With Stillinger-Weber (force field), we obtain for Cd2ZnS2Te [P3m1] a GH of 32.75 GPa, an isotropic Young's modulus in the Voigt–Reuss–Hill (VRH) scheme of 84.71 GPa, a second-order elastic constant C11 of 120.9 GPa, a second-order elastic constant C12 of 51.20 GPa, a second-order elastic constant C13 of 40.37 GPa and a second-order elastic constant C33 of 110.6 GPa.